Crystal; Symmetry; Case; Functional; Remark; Result
NPdTi2; No. 194; point defect V_Ti^0, supercell size: 32 atoms, reference: pure elements; r2SCAN; -; defect formation energy 2.96 eV
Ag2Al; No. 15; (100) face, slab thickness = 3.5 Å; HSE06; doubtful: it includes the strain energy of another functional's geometry; surface energy 1.04 J/m²
O4PdSr2; No. 55; (010) face, slab thickness = 4.9 Å; OFR2; -; theoretical band gap 0.74 eV
YClBr2; C2/m; sheet, 2 layers; rVV10; -; ionization potential 7.49 eV
Ir3Sn2Ti2; No. 160; -; r2SCAN; -; volume 17.3 Å³ per atom
Hf3Si2; No. 127; point defect Mg_Hf (4-fold site), 1 of 24 replaced; HSE06; -; density of states within about 0.4 eV of the Fermi level 0.471 states/eV per atom
Ag5La2Zn3; No. 5; -; PET-OMat-S (machine-learned potential); -; energy of formation -0.23 eV per atom
ordered PdTeSe0.5S0.5; -; point defect B_Se in a sheet, 1 of 4 replaced; optB88-vdW; doubtful: it includes the strain energy of another functional's geometry; substitution energy 2.49 eV
CaCl6SbTl; No. 149; -; r2SCAN; -; "lattice constant a 7.054 Å; lattice constant c 6.785 Å"
CN5Nb5W; No. 8; point defect V_N^0 (site 4 of 5), supercell size: 36 atoms, reference: pure elements; HSE06; doubtful: it includes the strain energy of another functional's geometry; defect formation energy 2.83 eV
Rh4Sb3Sr2Y; No. 115; -; HISS; doubtful: the average over energy may be far from the value at the Fermi level itself, and can even change the other way; density of states within about 0.4 eV of the Fermi level 0.439 states/eV per atom
AlCV2; No. 160; (11-20) face, slab thickness = 5.8 Å; HSE06; -; density of states within about 0.2 eV of the Fermi level 0.373 states/eV per atom
PSr2; No. 227; -; optB88-vdW; doubtful: it includes the strain energy of another functional's geometry; energy of formation -0.97 eV per atom
Ca3Ge4Mg4; No. 12; point defect V_Ca^0 (13-fold site), simulation box of 33 atoms; r2SCAN; -; "mean outward shift of the defect site's first shell of neighbours -0.056 Å; largest shift of a host atom 0.292 Å"
AlNi4; No. 74; -; LDA; -; "density of states within about 0.2 eV of the Fermi level 1.070 states/eV per atom; spin polarisation near the Fermi level -26.81 %; largest spin moment on one atom 0.186 μB"
Ag2Br4Pb; No. 12; (110) face, slab thickness = 8.5 Å; HSE06; doubtful: it includes the strain energy of another functional's geometry; surface energy 0.11 J/m²
geikielite (MgTiO3); R-3; (10-11) surface, 12.5 Å film; r2SCAN+D3(BJ); -; electron affinity 2.71 eV
NiRhTa6; No. 200; -; PBEsol; -; theoretical band gap 0.00 eV
L10 IrNb; -; point defect Cd_Nb, 1 of 16 replaced; r2SCAN; -; density of states within about 0.4 eV of the Fermi level 0.768 states/eV per atom
BiCa; No. 123; (110) face, slab thickness = 5.2 Å; BEEF-vdW; -; surface energy 0.54 J/m²
Cd7S6Se; P1; -; DD-RSH-CAM; -; "theoretical widest gap near the Fermi level 2.462 eV; theoretical gap between filled and empty levels 2.462 eV"
Co2FeSi; Fm-3m; Pt substituting for Fe, 25% Pt; r2SCAN+rVV10; -; "density of states within about 0.4 eV of the Fermi level 0.426 states/eV per atom; spin polarisation near the Fermi level -23.54 %; net spin moment of the cell 20.77 μB; largest spin moment on one atom 3.090 μB"
Mg4ScSe5; No. 139; -; PET-OMat-S (machine-learned potential); -; "elastic constant C44 33.33 GPa; Poisson's ratio (Hill average) 0.246; longitudinal speed of sound in a polycrystal 5.185 km/s; transverse speed of sound in a polycrystal 3.011 km/s; elastic Debye temperature 360.8 K"
Au5Cu3Sn8; No. 156; point defect Pb_Sn (site 6 of 8), 1 of 24 replaced; rev-vdW-DF2; -; density of states within about 0.4 eV of the Fermi level 0.348 states/eV per atom
Sc4SiZn3; No. 166; -; PET-OMat-S (machine-learned potential); -; energy of formation -0.46 eV per atom
ordered Mg0.2Hg0.8S0.2Te0.8; No. 119; (100) face, slab thickness = 4.5 Å; r2SCAN; -; ionization potential 5.43 eV
Y6Rh5Pd; Cmmm; neutral Rh vacancy (site 2 of 3), 36-atom cell; HSE06; -; density of states within about 0.4 eV of the Fermi level 0.419 states/eV per atom
MnRh4Ti5; No. 123; (110) face, slab thickness = 8.4 Å; r2SCAN; -; surface energy 2.22 J/m²
GeMoZr; No. 62; (100) face, slab thickness = 3.5 Å; LDA; -; density of states within about 0.2 eV of the Fermi level 0.973 states/eV per atom
Pd5SeSn; No. 123; -; r2SCAN; -; "lattice constant a 4.094 Å; lattice constant c 6.969 Å"
CdHg3BeSTe4; Pm; -; PET-OMAD-S (machine-learned potential); -; energy of formation -0.18 eV per atom
NbSbTi2; -; (110)-oriented film, around 10 Å in thickness, indices relative to the ordered structure's axes, outermost Sb exchanged for P; HSE06; -; theoretical band gap 0.00 eV